DFT results

Calculations on the (110) face of chalcopyrite CuInSe2 (4.1 Å thick film) with DFT (LDA) (remark: doubtful: it includes the strain energy of another functional's geometry) yield a surface energy per unit area of 0.51 J/m2. Calculations on the (110) face of Rb2BrI (#123) (14.2 Å thick film) with SevenNet-l3i5 (machine-learned potential) yield a surface energy per unit area of 0.05 J/m2. With DFT-PBE, we obtain for the (010) face of ZrTi3N4 (#12) (7.6 Å thick film) (remark: doubtful: it includes the strain energy of another functional's geometry) a surface energy per unit area of 2.66 J/m2. With TPSS, we obtain for the (110) surface of zinc-blende AlP (F-43m) (15.6 Å film) (remark: doubtful: it includes the strain energy of another functional's geometry) a surface energy per unit area of 0.92 J/m2. With MACE-MPA-0 (machine-learned potential), we obtain for the (11-20) surface of MgZnO2 (R-3m) (4.6 Å film) a surface energy per unit area of 1.79 J/m2. With MACE-MPA-0+D3(BJ) (machine-learned potential), we obtain for the (10-10) surface of MgZn5O6 (P31m) (4.9 Å film) a surface energy per unit area of 1.27 J/m2. Calculations on the (11-20) surface of Y2Ni2SiTe (R3m) (6.4 Å film) with PET-OMat-S+D3(BJ) (machine-learned potential) yield a surface energy per unit area of 1.52 J/m2. Calculations on the (11-20) face of MgZnSe2 (#160) (6.2 Å thick film) with DFT-PBE yield a surface energy per unit area of 0.39 J/m2. With MACE-MPA-0 (machine-learned potential), we obtain for the (0001) surface of Ni2In3 (P-3m1) (15.9 Å film) a surface energy per unit area of 0.89 J/m2. Calculations on the (11-20) surface of AlBiO3 (R-3) (10.1 Å film) with DFT-PBEsol yield a surface energy per unit area of 0.82 J/m2. With DFT-PBE, we obtain for the (11-20) surface of Pb4S3Se (R-3m) (8.6 Å film) a surface energy per unit area of 0.24 J/m2. Calculations on the (110) face of WMoN (#74) (5.9 Å thick film) with DFT-PBE (remark: doubtful: it includes the strain energy of another functional's geometry) yield a surface energy per unit area of 2.70 J/m2.